Relaxed structures from a DFT study of an O vacancy near the interface of amorphous Al2O3 on SnO(001)

They can include metastable forms and reference structures, such as a clean host or a free molecule. Learned potentials proposed many of the starting structures, and made any amorphous part.

A reaction's end (Al50HO122Sn48, charge +1), relaxed in r2SCAN+rVV10:
221
Lattice="10.7281 0 0 0 10.7281 0 0 0 28.4067" pbc="T T T"
Sn 9.948 4.76 1.639
Sn 7.151 7.413 1.64
Sn 1.746 2.045 1.711
Sn 7.081 1.995 1.665
Sn 4.517 4.642 1.658
Sn 9.705 10.146 1.658
Sn 1.827 7.457 1.865
Sn 4.299 10.014 1.889
O 8.537 3.401 2.686
O 5.659 0.615 2.846
O 0.304 0.762 2.837
O 3.221 6.041 2.809
O 5.907 5.981 2.787
O 8.593 6.089 2.773
O 5.721 8.658 2.847
O 0.356 8.822 2.81
O 8.328 0.74 2.929
O 5.85 3.297 2.912
O 0.481 3.444 2.919
O 3.171 3.352 2.887
O 0.559 6.136 2.907
O 8.411 8.776 2.865
O 2.967 0.677 2.966
O 3.037 8.698 3.149
Sn 7.242 4.693 3.923
Sn 4.437 2.016 4.047
Sn 9.761 2.097 3.977
Sn 1.854 4.709 4.027
Sn 4.53 7.285 4.046
Sn 9.802 7.439 3.977
Sn 7.066 10.064 4.018
Sn 1.603 10.131 4.084
Sn 1.76 1.96 6.489
Sn 7.12 1.956 6.481
Sn 4.543 4.606 6.486
Sn 9.906 4.665 6.472
Sn 1.811 7.324 6.485
Sn 7.176 7.325 6.48
Sn 4.386 9.972 6.491
Sn 9.745 10.024 6.485
O 0.355 0.633 7.617
O 5.716 0.585 7.598
O 3.173 3.269 7.615
O 8.539 3.316 7.574
O 3.215 5.952 7.604
O 5.901 5.952 7.641
O 8.578 6 7.617
O 5.761 8.634 7.609
O 0.391 8.679 7.581
O 3.031 0.587 7.655
O 8.393 0.638 7.68
O 0.484 3.316 7.676
O 5.856 3.269 7.709
O 0.539 5.998 7.668
O 3.084 8.631 7.716
O 8.445 8.678 7.688
Sn 4.446 1.919 8.78
Sn 9.804 1.972 8.763
Sn 1.862 4.631 8.771
Sn 7.231 4.632 8.767
Sn 4.497 7.282 8.773
Sn 9.858 7.333 8.772
Sn 1.704 9.99 8.774
Sn 7.068 9.998 8.779
Sn 1.784 1.826 11.198
Sn 4.62 4.535 11.239
Sn 9.926 4.51 11.19
Sn 1.913 7.229 11.221
Sn 7.134 7.276 11.238
Sn 9.734 9.992 11.215
Sn 7.116 1.892 11.288
Sn 4.396 9.907 11.3
O 0.337 0.542 12.339
O 3.229 3.153 12.28
O 8.626 5.925 12.307
O 0.399 8.579 12.276
O 3.014 0.502 12.449
O 5.706 0.541 12.428
O 0.528 3.201 12.392
O 8.57 3.24 12.361
O 3.27 5.849 12.363
O 0.596 5.894 12.385
O 5.954 5.904 12.426
O 5.787 8.598 12.425
O 8.375 0.542 12.455
O 5.883 3.226 12.544
O 3.091 8.537 12.528
O 8.47 8.589 12.502
Sn 9.895 7.239 13.279
Sn 1.94 4.469 13.452
Sn 4.429 1.872 13.599
Sn 9.842 1.901 13.569
Sn 7.27 4.574 13.586
Sn 4.516 7.198 13.62
Sn 1.682 9.928 13.566
Sn 7.071 9.949 13.6
O 10.448 4.657 15.528
Al 10.402 6.598 15.779
O 1.511 6.286 15.952
Al 1.371 4.561 16.398
O 3.028 8.795 16.448
O 0.146 8.213 16.648
O 8.947 6.192 16.862
Al 1.865 7.66 16.927
O 2.718 3.7 16.983
Al 9.508 4.509 17.006
O 0.759 1.793 17.164
O 9.213 0.166 17.324
O 8.687 3.046 17.429
Al 3.691 9.787 17.608
Al 2.354 2.189 17.682
O 5.889 4.046 17.72
Al 10.039 9.343 17.665
O 3.569 0.801 17.772
Al 9.915 1.731 17.804
O 0.288 4.747 17.956
O 8.397 8.707 17.959
H 5.34 9.27 18.032
Al 8.407 6.98 18.343
Al 7.114 3.026 18.375
Al 7.826 10.474 18.364
O 4.388 6.729 18.527
O 1.778 7.095 18.641
O 6.872 1.272 18.71
O 6.812 6.712 18.902
Al 5.847 5.147 19.066
Al 5.541 7.896 19.092
O 0.099 9.35 19.241
O 2.945 9.586 19.237
Al 0.513 5.876 19.325
O 9.632 1.599 19.485
O 9.457 6.211 19.539
Al 3.297 0.588 19.576
O 2.341 2.067 19.563
Al 3.28 6.095 19.7
O 7.198 4.107 19.828
O 7.364 9.975 19.944
Al 1.689 8.441 19.981
O 1.924 4.965 20.144
Al 6.499 0.772 20.505
O 4.637 5.144 20.457
O 4.638 0.622 20.659
Al 2.121 3.31 20.832
O 0.557 7.119 20.782
O 5.649 8.36 20.79
Al 10.288 9.648 20.936
O 3.007 7.366 20.991
Al 9.972 2.055 21.062
O 6.289 2.311 21.422
Al 9.408 6.577 21.358
O 9.03 8.423 21.395
O 1.315 9.537 21.379
Al 7.275 9.029 21.545
O 0.622 2.995 21.627
Al 7.283 3.884 21.611
O 10.056 0.442 21.836
O 3.604 3.141 21.795
O 8.867 3.138 21.912
O 7.846 5.788 21.906
Al 4.692 1.802 22.022
Al 4.425 7.893 21.97
O 6.941 10.707 22.139
Al 1.423 6.319 22.156
Al 4.369 4.81 22.26
O 10.54 5.502 22.393
O 4.965 6.469 22.786
O 2.629 5.213 22.903
Al 10.105 3.849 23.033
O 6.028 4.301 23.04
O 3.774 9.195 22.986
Al 1.994 9.306 22.957
O 6.934 8.226 23.104
Al 6.726 6.339 23.175
O 1.467 7.662 23.364
Al 10.513 0.598 23.574
O 4.412 1.038 23.575
Al 7.422 0.59 23.679
O 1.333 10.578 23.923
O 10.521 2.287 23.997
O 7.298 2.248 24.172
O 8.99 10.657 24.17
O 9.103 4.366 24.429
Al 4.659 9.945 24.381
Al 5.871 3.321 24.725
O 4.008 3.619 24.652
Al 2.66 4.76 24.664
O 6.421 10.359 24.843
O 7.149 6.601 24.876
Al 6.937 8.418 24.927
Al 3.743 1.777 25.133
Al 1.448 7.336 25.086
O 1.067 4.267 25.237
O 5.124 8.359 25.236
Al 8.375 2.943 25.515
O 2.911 6.352 25.472
O 10.657 6.664 25.584
O 2.108 1.807 25.744
Al 0.495 2.507 25.663
O 3.606 10.582 25.664
Al 10.066 4.984 25.796
O 5.301 1.993 25.923
O 1.448 8.861 25.858
Al 1.686 10.698 25.891
O 6.968 3.993 25.961
Al 9.119 10.562 25.972
O 10.702 0.576 26.064
O 8.465 8.832 26.059
Al 4.328 7.179 26.331
O 8.03 1.156 26.442
Al 7.056 5.683 26.389
Al 6.328 0.699 26.46
O 9.853 3.285 26.53
Al 9.56 7.522 26.755
O 8.741 5.942 26.932
O 5.55 6.207 27.032
O 3.434 8.21 27.458
Al 3.897 9.959 27.453
O 5.558 10.424 27.595
Al 1.602 8.656 27.678
O 2.138 10.378 27.728
O 10.654 8.168 27.931

A reaction's end (Al50HO122Sn48, charge +1), relaxed in r2SCAN+rVV10:
221
Lattice="10.7281 0 0 0 10.7281 0 0 0 28.4067" pbc="T T T"
Sn 9.953 4.787 1.636
Sn 7.156 7.442 1.632
Sn 7.087 2.028 1.659
Sn 1.751 2.079 1.711
Sn 4.519 4.68 1.656
Sn 9.713 10.171 1.66
Sn 1.824 7.491 1.87
Sn 4.3 10.058 1.886
O 8.542 3.427 2.683
O 5.663 0.653 2.84
O 0.31 0.79 2.835
O 5.91 6.019 2.785
O 3.222 6.082 2.806
O 8.596 6.115 2.765
O 5.721 8.697 2.829
O 0.357 8.85 2.82
O 8.335 0.764 2.917
O 5.856 3.333 2.903
O 3.176 3.39 2.884
O 0.487 3.472 2.919
O 0.559 6.162 2.905
O 8.412 8.8 2.861
O 2.974 0.716 2.966
O 3.042 8.742 3.137
Sn 7.246 4.725 3.92
Sn 4.445 2.056 4.046
Sn 9.765 2.125 3.976
Sn 1.857 4.742 4.028
Sn 4.536 7.325 4.04
Sn 9.801 7.465 3.98
Sn 7.069 10.095 4.011
Sn 1.609 10.167 4.087
Sn 1.771 1.993 6.498
Sn 7.13 1.988 6.488
Sn 4.556 4.64 6.493
Sn 9.92 4.696 6.479
Sn 1.825 7.357 6.492
Sn 7.189 7.357 6.487
Sn 4.396 10.005 6.498
Sn 9.755 10.056 6.493
O 5.726 0.618 7.604
O 0.363 0.666 7.623
O 3.185 3.303 7.618
O 8.55 3.347 7.576
O 3.229 5.986 7.609
O 5.916 5.984 7.645
O 8.594 6.032 7.621
O 0.403 8.711 7.585
O 5.773 8.668 7.612
O 3.04 0.621 7.662
O 8.403 0.669 7.686
O 0.496 3.349 7.683
O 5.867 3.302 7.713
O 0.554 6.03 7.673
O 3.096 8.664 7.723
O 8.457 8.71 7.696
Sn 4.457 1.953 8.788
Sn 9.815 2.005 8.771
Sn 1.876 4.664 8.778
Sn 7.245 4.664 8.774
Sn 4.512 7.315 8.782
Sn 9.873 7.365 8.779
Sn 1.716 10.023 8.783
Sn 7.079 10.03 8.788
Sn 1.802 1.853 11.218
Sn 9.944 4.544 11.202
Sn 1.941 7.266 11.238
Sn 9.755 10.024 11.238
Sn 7.13 1.92 11.308
Sn 4.644 4.564 11.257
Sn 7.159 7.308 11.259
Sn 4.417 9.935 11.325
O 3.247 3.182 12.292
O 8.653 5.957 12.328
O 0.427 8.613 12.29
O 0.353 0.575 12.365
O 5.722 0.57 12.448
O 0.544 3.235 12.402
O 8.587 3.272 12.371
O 0.622 5.927 12.39
O 3.296 5.879 12.375
O 5.982 5.928 12.44
O 5.81 8.623 12.442
O 3.031 0.529 12.47
O 8.395 0.578 12.476
O 8.499 8.619 12.519
O 5.901 3.255 12.565
O 3.116 8.566 12.556
Sn 9.926 7.27 13.297
Sn 1.96 4.502 13.46
Sn 4.446 1.902 13.621
Sn 9.858 1.937 13.581
Sn 7.293 4.604 13.604
Sn 4.541 7.225 13.646
Sn 1.709 9.955 13.596
Sn 7.093 9.977 13.628
O 10.487 4.703 15.571
Al 10.48 6.652 15.797
O 1.581 6.317 15.98
Al 1.43 4.592 16.413
O 3.146 8.818 16.51
O 0.24 8.266 16.629
O 2.769 3.68 16.941
O 9.032 6.289 16.903
Al 1.957 7.704 16.947
Al 9.567 4.594 17.066
O 9.287 0.198 17.17
O 0.838 1.781 17.239
Al 2.473 2.157 17.647
O 8.792 3.108 17.559
Al 10.144 9.397 17.642
Al 9.971 1.729 17.744
O 5.956 4.112 17.678
Al 3.994 9.709 17.677
O 3.663 0.762 17.785
O 0.366 4.766 17.983
O 8.562 8.829 18.174
Al 7.145 3.123 18.4
Al 8.443 7.077 18.382
Al 8.134 0.021 18.547
O 4.427 6.529 18.533
O 1.82 7.091 18.66
O 6.927 1.405 18.814
O 6.832 6.749 18.854
Al 5.81 5.204 19.038
Al 5.478 7.887 18.956
H 6.261 9.709 19.103
O 0.207 9.385 19.229
Al 0.525 5.909 19.338
O 2.983 9.565 19.252
O 9.441 1.212 19.415
Al 3.288 0.549 19.548
O 2.395 2.071 19.524
O 9.456 6.17 19.536
Al 3.283 6.043 19.737
O 7.033 9.984 19.77
O 7.146 4.148 19.866
Al 1.753 8.454 19.969
O 1.889 4.985 20.215
Al 6.381 0.881 20.512
O 4.617 5.084 20.511
O 4.579 0.623 20.702
Al 2.066 3.28 20.781
O 0.525 7.165 20.791
O 5.657 8.242 20.772
Al 10.347 9.543 20.925
Al 9.86 1.908 20.975
O 3.002 7.332 21
Al 9.374 6.54 21.331
O 8.951 8.418 21.274
O 0.495 2.917 21.398
O 1.359 9.517 21.392
O 6.164 2.348 21.491
Al 7.204 8.968 21.515
Al 7.218 3.884 21.63
O 10.073 0.355 21.803
O 8.785 3.026 21.841
O 3.478 3.129 21.846
O 7.834 5.765 21.932
Al 4.426 7.856 21.962
O 7.068 10.72 21.999
Al 4.567 1.804 22.055
Al 1.41 6.295 22.131
Al 4.319 4.794 22.296
O 10.526 5.439 22.319
O 4.932 6.452 22.829
Al 10.05 3.783 22.933
O 2.596 5.214 22.942
O 3.789 9.162 22.988
Al 2.012 9.271 22.967
O 6.01 4.316 23.077
O 6.914 8.223 23.098
Al 6.692 6.309 23.187
O 1.449 7.636 23.354
Al 10.538 0.575 23.539
Al 7.422 0.578 23.611
O 4.371 1.008 23.59
O 10.611 2.282 23.895
O 1.347 10.55 23.92
O 7.271 2.224 24.148
O 8.991 10.673 24.131
O 9.097 4.306 24.365
Al 4.642 9.918 24.393
Al 5.852 3.308 24.721
O 3.991 3.601 24.654
Al 2.646 4.75 24.689
O 6.415 10.349 24.778
O 7.146 6.594 24.873
Al 6.93 8.407 24.918
Al 3.729 1.756 25.148
Al 1.435 7.314 25.077
O 1.063 4.255 25.273
O 5.126 8.35 25.254
Al 8.346 2.913 25.497
O 2.899 6.343 25.492
O 10.629 6.645 25.527
Al 0.491 2.494 25.618
O 2.097 1.788 25.749
Al 10.053 4.954 25.741
O 3.599 10.564 25.678
O 5.294 1.977 25.919
O 6.961 3.978 25.944
O 1.446 8.838 25.852
Al 9.111 10.552 25.932
Al 1.678 10.678 25.889
O 10.692 0.569 26.014
O 8.464 8.823 26.024
Al 4.321 7.167 26.342
Al 6.322 0.674 26.43
O 8.018 1.135 26.414
Al 7.048 5.666 26.382
O 9.83 3.248 26.475
Al 9.553 7.497 26.721
O 8.74 5.912 26.901
O 5.543 6.184 27.028
O 3.43 8.198 27.471
Al 3.89 9.948 27.469
O 5.566 10.388 27.561
Al 1.593 8.634 27.676
O 2.118 10.359 27.725
O 10.646 8.13 27.902

A reaction's end (Al50HO122Sn48, charge +1), relaxed in r2SCAN+rVV10:
221
Lattice="10.7281 0 0 0 10.7281 0 0 0 28.4067" pbc="T T T"
Sn 7.106 1.93 1.692
Sn 1.77 2.004 1.727
Sn 4.545 4.584 1.683
Sn 9.962 4.702 1.658
Sn 7.157 7.339 1.662
Sn 9.706 10.096 1.676
Sn 1.829 7.41 1.847
Sn 4.306 9.964 1.889
O 8.567 3.335 2.715
O 0.321 0.717 2.841
O 5.923 5.915 2.83
O 3.236 5.994 2.806
O 8.606 6.023 2.799
O 5.717 8.593 2.849
O 0.353 8.776 2.818
O 5.675 0.549 2.864
O 5.88 3.231 2.94
O 3.204 3.307 2.916
O 0.508 3.4 2.943
O 0.572 6.09 2.919
O 8.409 8.708 2.878
O 2.983 0.633 2.985
O 8.344 0.674 2.972
O 3.035 8.652 3.151
Sn 9.789 2.039 4
Sn 7.265 4.626 3.954
Sn 1.877 4.672 4.038
Sn 9.818 7.383 3.989
Sn 7.068 9.994 4.034
Sn 4.458 1.955 4.068
Sn 4.527 7.234 4.054
Sn 1.613 10.078 4.089
Sn 1.794 1.905 6.523
Sn 7.151 1.868 6.516
Sn 4.578 4.537 6.521
Sn 9.942 4.591 6.505
Sn 7.195 7.237 6.513
Sn 1.832 7.27 6.518
Sn 4.402 9.903 6.525
Sn 9.762 9.952 6.517
O 5.74 0.499 7.64
O 0.379 0.575 7.638
O 8.579 3.228 7.602
O 3.244 5.897 7.627
O 0.404 8.621 7.625
O 5.773 8.55 7.635
O 3.055 0.533 7.697
O 8.416 0.551 7.733
O 3.213 3.213 7.66
O 5.895 3.184 7.742
O 0.524 3.258 7.723
O 0.569 5.941 7.704
O 5.931 5.867 7.695
O 8.607 5.912 7.654
O 8.459 8.589 7.72
O 3.097 8.575 7.765
Sn 4.479 1.848 8.818
Sn 9.837 1.897 8.797
Sn 7.269 4.543 8.801
Sn 1.898 4.577 8.806
Sn 4.518 7.212 8.809
Sn 9.879 7.259 8.805
Sn 1.721 9.936 8.81
Sn 7.086 9.906 8.815
Sn 9.977 4.417 11.235
Sn 1.833 1.776 11.261
Sn 7.159 1.772 11.345
Sn 4.666 4.452 11.289
Sn 1.946 7.184 11.275
Sn 7.154 7.16 11.281
Sn 9.769 9.909 11.261
Sn 4.415 9.829 11.373
O 0.367 0.492 12.361
O 3.286 3.105 12.361
O 8.626 3.119 12.392
O 0.639 5.842 12.428
O 3.314 5.805 12.384
O 8.667 5.804 12.354
O 0.405 8.522 12.351
O 5.746 0.422 12.517
O 8.41 0.42 12.537
O 3.05 0.454 12.524
O 0.586 3.147 12.473
O 5.997 5.791 12.499
O 5.801 8.487 12.472
O 8.477 8.463 12.533
O 5.94 3.113 12.584
O 3.103 8.485 12.619
Sn 9.918 7.143 13.322
Sn 1.996 4.432 13.509
Sn 9.89 1.816 13.618
Sn 7.32 4.458 13.628
Sn 7.106 9.818 13.643
Sn 1.703 9.878 13.638
Sn 4.478 1.795 13.673
Sn 4.542 7.113 13.682
O 10.495 4.557 15.57
Al 10.412 6.515 15.839
O 1.51 6.265 16.04
O 3.066 8.809 16.392
Al 1.394 4.53 16.457
O 0.112 8.222 16.633
H 7.993 8.298 16.802
O 8.931 6.019 16.889
Al 1.875 7.715 16.933
O 2.551 3.438 17.003
Al 9.554 4.356 17.039
O 8.82 0.049 17.348
O 0.534 1.487 17.352
O 8.626 2.986 17.584
Al 9.943 9.375 17.591
Al 3.792 9.816 17.555
O 5.843 4.186 17.667
O 8.367 8.407 17.694
Al 2.147 1.988 17.82
O 3.391 0.729 17.902
Al 9.664 1.536 17.915
O 0.287 4.71 18.008
Al 7.206 10.46 18.178
Al 6.958 3.107 18.394
Al 8.365 6.709 18.398
O 4.386 6.736 18.514
O 1.719 7.125 18.639
O 6.653 1.368 18.744
O 6.763 6.774 18.938
Al 5.718 5.266 19.038
Al 5.5 8.04 18.969
O 3.051 9.339 19.099
O 10.645 9.429 19.201
Al 0.507 5.901 19.346
O 9.518 1.262 19.63
O 9.466 6.163 19.604
O 2.176 1.953 19.681
Al 3.228 6.193 19.703
Al 3.001 0.299 19.845
O 7.082 4.188 19.82
Al 1.581 8.571 19.95
O 7.638 10.102 19.878
O 1.896 5.022 20.152
Al 6.397 0.849 20.511
O 4.561 5.201 20.452
Al 9.504 10.12 20.457
O 4.546 0.623 20.677
O 5.631 8.473 20.716
Al 2.069 3.331 20.801
O 0.52 7.29 20.771
O 2.959 7.406 21.023
Al 9.948 2.06 21.103
O 1.863 10.019 21.074
O 8.905 8.502 21.276
O 6.202 2.368 21.433
Al 9.398 6.713 21.379
Al 7.195 9.029 21.532
O 0.539 3.104 21.578
Al 7.221 3.953 21.599
O 10.049 0.428 21.841
O 3.527 3.218 21.799
O 8.814 3.193 21.838
O 7.837 5.863 21.905
Al 4.417 7.971 21.927
Al 4.583 1.851 21.989
O 6.924 0.011 22.065
Al 1.44 6.475 22.108
Al 4.309 4.889 22.245
O 10.549 5.626 22.368
O 4.95 6.544 22.742
Al 2.059 9.534 22.754
O 2.594 5.335 22.897
Al 10.077 3.944 22.95
O 5.991 4.384 23.023
O 3.817 9.266 22.97
O 6.874 8.287 23.098
Al 6.694 6.386 23.162
O 1.447 7.901 23.234
Al 7.366 0.65 23.627
Al 10.477 0.612 23.571
O 4.356 1.118 23.564
O 1.347 10.672 23.847
O 10.471 2.339 23.919
O 7.254 2.31 24.123
O 8.92 10.709 24.133
O 9.071 4.438 24.35
Al 4.625 10.01 24.381
O 3.964 3.715 24.635
Al 2.618 4.866 24.637
Al 5.83 3.395 24.691
O 6.378 10.437 24.812
O 7.117 6.67 24.86
Al 6.9 8.481 24.915
Al 1.405 7.492 24.951
Al 3.7 1.867 25.11
O 1.029 4.341 25.185
O 5.1 8.438 25.253
Al 8.348 3.017 25.445
O 2.848 6.479 25.406
O 10.627 6.763 25.461
Al 0.455 2.586 25.578
O 2.063 1.882 25.715
Al 10.043 5.068 25.711
O 3.569 10.658 25.653
Al 1.658 0.044 25.84
O 1.39 8.958 25.822
O 5.261 2.078 25.895
O 6.948 4.061 25.914
Al 9.063 10.63 25.927
O 10.659 0.629 25.957
O 8.432 8.898 26.038
Al 4.281 7.242 26.303
Al 6.286 0.783 26.435
O 7.99 1.226 26.413
Al 7.028 5.745 26.365
O 9.82 3.357 26.453
Al 9.554 7.585 26.687
O 8.738 6.004 26.868
O 5.5 6.249 26.99
O 3.388 8.276 27.432
Al 3.855 10.029 27.43
Al 1.569 8.715 27.618
O 5.507 10.523 27.582
O 2.094 10.44 27.707
O 10.647 8.178 27.895

A reaction's end (Al50HO122Sn48, charge +1), relaxed in r2SCAN+rVV10:
221
Lattice="10.7281 0 0 0 10.7281 0 0 0 28.4067" pbc="T T T"
Sn 1.717 2.032 1.723
Sn 7.051 1.975 1.684
Sn 4.492 4.633 1.678
Sn 9.915 4.727 1.655
Sn 7.126 7.384 1.656
Sn 9.675 10.117 1.671
Sn 1.803 7.442 1.861
Sn 4.271 10.01 1.901
O 8.506 3.367 2.712
O 0.274 0.737 2.839
O 3.197 6.034 2.825
O 5.882 5.968 2.814
O 8.567 6.054 2.791
O 5.692 8.645 2.844
O 0.329 8.796 2.816
O 5.629 0.605 2.865
O 8.3 0.704 2.936
O 3.142 3.345 2.898
O 5.82 3.284 2.925
O 0.45 3.419 2.938
O 0.534 6.111 2.899
O 8.384 8.741 2.88
O 2.937 0.67 2.979
O 3.011 8.695 3.15
Sn 7.214 4.67 3.947
Sn 9.734 2.064 3.994
Sn 1.824 4.698 4.038
Sn 9.781 7.409 3.987
Sn 7.035 10.037 4.03
Sn 4.405 2.006 4.064
Sn 4.501 7.279 4.059
Sn 1.573 10.112 4.092
Sn 1.731 1.938 6.513
Sn 7.09 1.923 6.504
Sn 4.518 4.592 6.511
Sn 9.882 4.625 6.496
Sn 1.78 7.303 6.508
Sn 7.144 7.292 6.505
Sn 4.347 9.956 6.514
Sn 9.707 9.983 6.508
O 0.319 0.6 7.625
O 5.679 0.565 7.622
O 3.149 3.257 7.632
O 8.515 3.272 7.596
O 3.188 5.941 7.627
O 8.552 5.956 7.633
O 0.352 8.644 7.608
O 5.721 8.612 7.619
O 2.995 0.575 7.687
O 8.357 0.593 7.701
O 5.832 3.248 7.723
O 0.46 3.283 7.707
O 5.875 5.93 7.677
O 0.513 5.965 7.683
O 3.044 8.62 7.741
O 8.407 8.634 7.719
Sn 4.416 1.904 8.803
Sn 9.775 1.93 8.785
Sn 1.837 4.609 8.795
Sn 7.207 4.598 8.791
Sn 4.464 7.268 8.8
Sn 9.826 7.291 8.797
Sn 1.664 9.968 8.8
Sn 7.027 9.963 8.803
Sn 1.757 1.808 11.227
Sn 9.914 4.458 11.226
Sn 7.087 1.843 11.307
Sn 4.591 4.529 11.266
Sn 1.872 7.206 11.281
Sn 7.092 7.241 11.28
Sn 4.339 9.891 11.346
Sn 9.682 9.929 11.251
O 0.287 0.506 12.326
O 3.21 3.153 12.292
O 8.599 5.857 12.327
O 0.334 8.531 12.34
O 0.513 3.157 12.447
O 8.557 3.172 12.381
O 0.569 5.849 12.435
O 3.243 5.845 12.408
O 2.968 0.501 12.5
O 5.665 0.516 12.458
O 8.331 0.474 12.485
O 5.871 3.207 12.533
O 5.927 5.882 12.481
O 5.728 8.574 12.45
O 3.03 8.535 12.592
O 8.407 8.515 12.564
Sn 9.845 7.171 13.331
Sn 1.926 4.434 13.504
Sn 9.812 1.844 13.593
Sn 4.407 1.871 13.634
Sn 7.247 4.522 13.603
Sn 1.619 9.924 13.604
Sn 7.017 9.911 13.636
Sn 4.479 7.182 13.669
O 10.433 4.543 15.621
Al 10.34 6.494 15.835
O 1.455 6.233 15.991
O 2.911 8.8 16.285
Al 1.334 4.531 16.515
O 0.067 8.146 16.672
O 8.893 6.05 16.917
Al 1.833 7.64 16.907
Al 9.501 4.38 17.102
O 3.509 0.984 17.197
O 2.671 3.766 17.209
O 0.685 1.801 17.284
Al 3.249 10.081 17.301
O 9.046 0.058 17.36
O 8.684 2.922 17.597
Al 2.348 2.162 17.725
O 5.883 3.965 17.731
Al 9.931 9.258 17.677
Al 9.853 1.559 17.9
O 8.34 8.559 18.029
O 0.244 4.738 18.054
H 5.949 9.389 18.121
Al 7.554 10.268 18.28
Al 7.048 2.896 18.398
Al 8.375 6.843 18.391
O 4.266 7.071 18.421
O 1.711 7.15 18.635
O 6.751 1.161 18.739
O 6.75 6.596 18.887
O 2.808 9.687 18.936
Al 5.616 7.93 18.999
Al 5.903 5.026 19.094
O 0.01 9.41 19.257
Al 0.513 5.921 19.365
O 9.724 1.252 19.616
O 2.375 1.93 19.6
O 9.472 6.224 19.611
Al 3.277 6.256 19.591
O 7.205 4.016 19.848
Al 1.587 8.586 19.932
Al 2.953 0.295 20.103
O 7.802 10.15 20.056
O 1.962 5.062 20.151
O 4.62 5.243 20.327
Al 6.471 0.752 20.537
Al 9.625 10.065 20.533
O 4.585 0.577 20.715
Al 2.184 3.343 20.721
O 5.758 8.469 20.699
O 0.586 7.271 20.798
O 3.048 7.473 20.943
Al 10.079 2.022 21.109
O 1.921 9.965 21.17
O 6.309 2.286 21.445
Al 9.457 6.674 21.398
O 9.007 8.466 21.38
O 0.692 3.047 21.55
Al 7.337 3.864 21.639
Al 7.302 9.011 21.602
O 3.657 3.213 21.715
O 10.14 0.402 21.879
O 8.94 3.137 21.86
O 7.907 5.793 21.915
Al 4.503 7.968 21.887
Al 4.684 1.832 22.015
Al 1.513 6.412 22.086
Al 4.394 4.882 22.159
O 6.864 10.667 22.158
O 10.627 5.565 22.359
O 5.038 6.515 22.654
Al 2.131 9.44 22.834
O 2.701 5.301 22.866
Al 10.18 3.896 22.975
O 6.038 4.334 23.001
O 3.9 9.219 22.986
O 6.943 8.221 23.128
Al 6.758 6.331 23.16
O 1.533 7.808 23.257
Al 10.542 0.563 23.621
O 4.407 1.097 23.58
Al 7.399 0.606 23.666
O 10.574 2.298 23.914
O 1.414 10.607 23.882
O 7.306 2.277 24.13
O 8.962 10.671 24.14
O 9.132 4.383 24.352
Al 4.693 9.959 24.409
Al 2.697 4.82 24.611
Al 5.877 3.346 24.707
O 4.022 3.655 24.653
O 7.148 6.597 24.869
Al 6.949 8.414 24.939
O 6.431 10.389 24.861
Al 1.469 7.419 24.979
Al 3.757 1.817 25.139
O 1.092 4.305 25.138
O 5.152 8.379 25.269
O 2.919 6.415 25.418
Al 8.402 2.97 25.461
O 10.68 6.712 25.477
Al 0.531 2.556 25.574
O 2.12 1.834 25.745
Al 10.093 5.024 25.712
O 3.63 10.612 25.671
O 1.462 8.893 25.834
O 10.707 0.571 25.928
O 5.322 2.029 25.92
O 7.002 4.01 25.926
Al 9.108 10.576 25.936
Al 1.714 10.716 25.858
O 8.477 8.841 26.039
Al 4.335 7.193 26.333
O 8.047 1.185 26.423
Al 7.075 5.691 26.384
Al 6.341 0.736 26.475
O 9.893 3.313 26.452
Al 9.599 7.536 26.696
O 8.786 5.954 26.87
O 5.556 6.201 27.018
O 3.442 8.23 27.457
Al 3.902 9.986 27.467
Al 1.614 8.667 27.643
O 5.561 10.467 27.61
O 2.132 10.396 27.708
O 10.678 8.156 27.892
